- thermal ALD of Ir on Ir(111) from Ir(C2H4)2Cp, then chd, doses: 10 Pa for 2 s then 100 Pa for 10 s, with 5 s purges, chd: 1,3-cyclohexadiene: a mean-field microkinetic model on optB88-vdW//rev-vdW-DF2 (worse than guessing on published processes) (remark: this model missed its lab check; the model has no sink for the precursor's carbon, so any that stays limits growth; no growth of Ir, with solid C favoured; that may be false, as this functional puts deposition too far uphill; a gap in growth may be false, as a full layer can jam in the model) net Ir growth per cycle at 300 °C 0.00 atoms/nm², net Ir growth per cycle at 400 °C 0.00 atoms/nm²